Computed values

[r2SCAN+rVV10] triclinic C13H22N2O (P-1): calculated direct band gap = 4.90 eV
[r2SCAN] tetragonal TbPd2Si2 (I4/mmm): color coordinate L* = 77, CIE a* = 2, b* = 12, chroma C* = 12
[r2SCAN] tetragonal Rh2FeGa (P4/mmm): ⟨V_Bader⟩(Rh) = 16.2 Å3, ⟨V_Bader⟩(Fe) = 10.0 Å3, ⟨V_Bader⟩(Ga) = 10.9 Å3
[r2SCAN] tetragonal Ba2CeTa2N6 (I4/mmm): enthalpy of formation = -1.49 eV per atom
[r2SCAN] triclinic Ba8Sr3CaW4O24 (P-1): average volume per atom = 15.6 Å3/atom
[r2SCAN] rhombohedral Y3MgN (R-3c): ε″ (interband, 0.5 eV) = 38, ε″ (interband, 0.75 eV) = 27, ε″ (interband, 1 eV) = 16, ε″ (interband, 1.25 eV) = 15, ε″ (interband, 1.5 eV) = 13, ε″ (interband, 2 eV) = 15
[r2SCAN] orthorhombic Cu11Ga3 (Amm2): intensity reflection coefficient at 450 nm = 48 %, intensity reflection coefficient at 550 nm = 71 %, intensity reflection coefficient at 633 nm = 85 %, intensity reflection coefficient at 650 nm = 86 %
[r2SCAN+U shifted to the HSE06 gap] monoclinic Cu2NiAsO6 (C2/c): RI (long-wavelength limit) = 2.53, electronic contribution to the dielectric constant = 6.38, n at 589 nm = 2.91, optical birefringence (λ → ∞) = 0.268, double refraction for 589 nm light = 0.463, absorption threshold for vertical transitions at α = 1 μm⁻¹ = 2.45 eV